r²SCAN predicts that the (115) surface of Ba6Cu4Sc3InO10Se4 (Amm2) (remark: may be polar) has a specific surface energy of 0.8 J/m^2.

r²SCAN gives the (103) surface of Ba2FeTiO6 (I4/mmm) a specific surface energy of 1.2 J/m^2.

r²SCAN predicts that Y2AuAlO5 (11-20) (P31m, trigonal) (remark: may be polar) has a specific surface energy of 1.0 J/m^2.

r²SCAN gives Li3CuGa4Si8O24 (110) (P1, triclinic) a specific surface energy of 0.8 J/m^2.

r²SCAN predicts that Ca9Sc2O12 (0001) (P-3m1, trigonal) has a specific surface energy of 1.6 J/m^2.

r²SCAN predicts that the (110) surface of AgCu3I4 (P-43m) has a specific surface energy of 0.1 J/m^2.

r²SCAN predicts that MnZrN2 (010) (Pnma, orthorhombic) has a specific surface energy of 1.0 J/m^2.

LDA gives La2TbAu2As4 (001) (C2/m, monoclinic) a specific surface energy of 0.5 J/m^2.

r²SCAN gives the (100) surface of SrNiGa3 (I4mm) (no spin) a specific surface energy of 1.0 J/m^2.

r²SCAN gives the (001) surface of ThOTe (thorium oxytelluride) (P4/nmm, tetragonal) a specific surface energy of 0.1 J/m^2.

r²SCAN predicts that ordered PtGe0.5Si0.5 (10-1) (P21/m, monoclinic) has a specific surface energy of 1.2 J/m^2.

r²SCAN+rVV10 predicts that the (100) surface of KGaSe2 (I4/mcm) has a specific surface energy of 0.4 J/m^2.